Y3IrPd2Al3 [P-62m], (10-10) surface, 12.1 Å film | HSE06 | E_vac − EF: 3.00 eV
MgTe₅Y₄ [No. 87], (100) facet, slab thickness = 9.6 Å | HSE06 | E_vac − EF: 3.05 eV
TiV2WN2 [Imm2], (100) surface, 7.9 Å film | rev-vdW-DF2 | E_vac − EF: 3.97 eV
Cr₂Ga₄Sc [No. 139], (101) facet, slab thickness = 11.8 Å | r2SCAN (remark: doubtful) | E_vac − EF: 4.67 eV
AlIrLa [No. 62], (010) facet, slab thickness = 8.5 Å | optPBE-vdW | E_vac − EF: 3.14 eV
FePt₅ [No. 123], (101) facet, slab thickness = 8.0 Å | TM | E_vac − EF: 5.25 eV
FeHf₄ [No. 87], (100) facet, slab thickness = 3.8 Å | HISS | E_vac − EF: 3.86 eV
MoNbS₃Se [No. 8], ultrathin sheet, number of layers: 2 | HSE06+D3(BJ) (remark: doubtful: this k-mesh is coarse for a metal) | E_vac − EF: 5.99 eV